DFT-r2SCAN gives one Cl atom replacing one O atom in amorphous Ga-Zn oxide (Ga:Zn atomic ratio 1:5) (remark: a learned potential made the glass; not checked against measurements) a standard deviation over sites of the Fermi level, counted upwards from the conduction band minimum, at which the ion takes two electrons and parts into a neutral O vacancy and a distant ion (charge +1) of 0.32 eV.
HSE06 (relaxed in HSE06) gives F on O's site in amorphous In-Ga oxide (In:Ga = 1:2) (remark: a learned potential made the glass; not checked against measurements) a standard deviation over sites of the Fermi level, counted upwards from the conduction band minimum, at which the ion takes two electrons and parts into a neutral O vacancy and a distant ion (charge +1) of 0.26 eV.
DFT-HSE06 gives one Cl atom replacing one O atom in amorphous In-Zn oxide (In:Zn atomic ratio 1:5) (remark: a learned potential made the glass; not checked against measurements; the sites that gave a value needn't be typical; some of the neutral vacancies are shallow in r2SCAN, and may ionise in a larger cell) a standard deviation over sites of the Fermi level, counted upwards from the conduction band minimum, at which the ion takes two electrons and parts into a neutral O vacancy and a distant ion (charge +1) of 0.27 eV.
HISS gives chlorine substituting for oxygen in amorphous indium gallium zinc oxide (In:Ga:Zn = 1:1:4) (remark: a learned potential made the glass; not checked against measurements; the sites that gave a value needn't be typical) a standard deviation over sites of the Fermi level, counted upwards from the conduction band minimum, at which the ion takes two electrons and parts into a neutral O vacancy and a distant ion (charge +1) of 0.20 eV.